Simulation summary

Q: What does DFT (r2SCAN) give for nitrogen incorporated in place of oxygen in an amorphous oxide of In, Ga and Zn in the atomic ratio 1:1:4 (charge +1, as N bonded to an O, with O bonded to Zn at 2.16 Å, In at 2.32 Å, and N bonded to Ga at 1.91 Å, Zn at 2.08 Å, In at 2.12 Å) (remark: a learned potential made the glass)?
A: The O-N bond length is 1.504 Å, the highest harmonic wavenumber of the defect's atoms, with the host held is 816 cm-1, the Bader charge of that O is -0.85 e and the Bader charge of that N is -0.92 e.